Formula, System, Method, Remark, Result
reaction SiCl4* → SiCl3* + Cl* on Si-terminated PtSi(011) (axes b < a < c) precovered with 3.8 CH2CHCH2 per nm², A = 1.58 nm², RPBE//rev-vdW-DF2, "the barrier may be too high, as the path starts above the reactants' lowest state; the barrier may be too low, as DFT didn't follow the whole path; the reactant is unbound in this method, so this means little", activation energy (Ea) relative to the adsorbed reactant state 0.84 eV
RuCl₄* dissociation into RuCl₃* and Cl* on Al-terminated RuAl(100) with 16.7 preadsorbed H atoms per nm², A = 1.07 nm², optB88-vdW//rev-vdW-DF2, "the same calculation in rev-vdW-DF2 missed its lab check on clean surfaces' barriers; the layer rearranges into a higher form than its reference, and a lower one may exist; it may split as it lands", activation energy (Ea) relative to the adsorbed reactant state 0.70 eV
MoOBr_ads → MoBr_ads + O_ads on silicon-terminated Mo₅Si₃(110), -, rev-vdW-DF2, this method missed its lab check; the saddle has no imaginary mode on a rigid slab, activation energy (Ea) relative to the adsorbed reactant state 0.38 eV
the reaction CHCHCCCHCHCCH* → CHCCHCHCC* + C2H2* on Rh(100), -, r2SCAN+rVV10//rev-vdW-DF2, the same calculation in rev-vdW-DF2 missed its lab check, activation energy (Ea) relative to the adsorbed reactant state 1.02 eV
reaction Ru(dmpd)2* → Ru(CH3C(CH)CHC(CH2)CH3)(dmpd)* + H* on Ru(0001) precovered with 0.6 dmpd per nm², "1.59 nm² cell, dmpd: 2,4-dimethylpentadienyl", r2SCAN+rVV10//rev-vdW-DF2, the same calculation in rev-vdW-DF2 missed its lab check on clean surfaces' barriers, activation energy (Ea) relative to the adsorbed reactant state 0.21 eV; ΔETS relative to the clean surface (gas-phase reference for both) 0.21 eV
"loss of one H atom from adsorbed CHNH₂ to the Co/Si-terminated CoSi₂(110) surface, leaving CNH₂* and H*", -, rev-vdW-DF2, this method missed its lab check, activation energy (Ea) relative to the adsorbed reactant state 0.96 eV
the reaction IrCl3* → IrCl2* + Cl* on Si-terminated IrSi(011) (axes b < a < c) precovered with 19.1 Ir per nm², 1.57 nm² cell, RPBE//rev-vdW-DF2, the surface itself rearranges; an adsorbed state may be short-lived; it may split as it lands, activation energy (Ea) relative to the adsorbed reactant state 0.19 eV
"O-transfer step from adsorbed CCCHCHO to the Ir(100) surface, CCCHCHO* → CHCHCC* + O*", -, r2SCAN+rVV10//rev-vdW-DF2, the same calculation in rev-vdW-DF2 missed its lab check, activation energy (Ea) relative to the adsorbed reactant state 0.88 eV
"transfer of an H atom from adsorbed Mo((CH₃)₃CN)2(N(CH₃)₂)2 to the Mo(321) surface, giving Mo((CH₃)₃CN)2(CH₃NCH₂)(N(CH₃)₂)* + H*, with 5.4 Si atoms per nm² already adsorbed", A = 1.67 nm², RPBE//rev-vdW-DF2, "the reactant is unbound in this method, so this means little", activation energy (Ea) relative to the adsorbed reactant state 0.58 eV
the reaction iPr-amd* → CH3CH(CH3)NC(CH3)NC(CH3)CH3* + H* on Al-terminated NiAl(100), "iPr-amd: N,N'-diisopropylacetamidinate", optB88-vdW//rev-vdW-DF2, the same calculation in rev-vdW-DF2 missed its lab check, activation energy (Ea) relative to the adsorbed reactant state 0.63 eV
SiH₂Cl₂* dissociation to SiHCl₂* + H* on the (111) face of Si-terminated NiSi₂ carrying 5.2 CH₂CHCH₂ per nm², A = 1.15 nm², rev-vdW-DF2, "this method missed its lab check on clean surfaces' barriers; the surface itself rearranges; the layer has a lower arrangement that the search missed; the barrier may be too high, as the path starts above the reactants' lowest state; the layer rearranges into a higher form than its reference, and a lower one may exist; the search may have missed a lower arrangement of the layer", activation energy (Ea) relative to the adsorbed reactant state 1.77 eV; reverse activation energy relative to the separately adsorbed products 1.82 eV
reaction SiH₃CH₃* → CH₃* + SiH₃* on Si-terminated C54-TiSi₂(111) precovered with 4.4 CH₃CH(CH₃)O per nm², A = 1.36 nm², RPBE//rev-vdW-DF2, "the surface itself rearranges; the layer rearranges into a lower form than its reference; an adsorbed state may be short-lived; the layer has a lower arrangement that the search missed; counts from the reactant's rearranged layer; the top may be too high, as its layer is in a higher form than the reactant's; the search may have missed a lower arrangement of the layer; the reactant is unbound in this method, so this means little", activation energy (Ea) relative to the adsorbed reactant state 2.52 eV
the reaction CH2NH2* → CHNH2* + H* on Al-terminated D023-ZrAl3(110), -, RPBE//rev-vdW-DF2, -, activation energy (Ea) relative to the adsorbed reactant state 1.62 eV
reaction cyclo[C(CH3)(Si)CHCHCHCH]* → (MeCp)* + Si* on Si-terminated HfSi(210) (axes b < c < a), -, RPBE//rev-vdW-DF2, "the barrier may be too low, as DFT didn't follow the whole path", activation energy (Ea) relative to the adsorbed reactant state 0.16 eV
"SiH₃Cl* dissociation to SiH₂Cl* + H* over Si-precovered, Si-terminated TaSi₂(101̄2) (11.8 adatoms/nm²)", A = 1.53 nm², rev-vdW-DF2, this method missed its lab check on clean surfaces' barriers, activation energy (Ea) relative to the adsorbed reactant state 0.54 eV; reverse activation energy relative to the separately adsorbed products 1.60 eV; ETS − E(gas-phase reactant) 0.11 eV
reaction Ru(Me-amd)2(CO)2* → Ru(Me-amd)(CO)2* + Me-amd* on Ru/Si-terminated CsCl-type RuSi(110), "Me-amd: N,N'-dimethylacetamidinate", optB88-vdW//rev-vdW-DF2, "the same calculation in rev-vdW-DF2 missed its lab check; the path may rise further; only an estimate, as no saddle converged", activation energy (Ea) relative to the adsorbed reactant state 0.44 eV; ETS − E(gas-phase reactant) -0.95 eV